{"compound": "monoclinic Os4Sr7O19", "space_group": "C2/m, #12", "method": "r2SCAN", "vibrational Helmholtz free energy at 50 K [meV atom⁻¹]": 58, "vibrational Helmholtz free energy at 100 K [meV atom⁻¹]": 55, "vibrational Helmholtz free energy at 200 K [meV atom⁻¹]": 43, "vibrational Helmholtz free energy at 298 K [meV atom⁻¹]": 22, "vibrational Helmholtz free energy at 600 K [meV atom⁻¹]": -79, "vibrational Helmholtz free energy at 1000 K [meV atom⁻¹]": -269}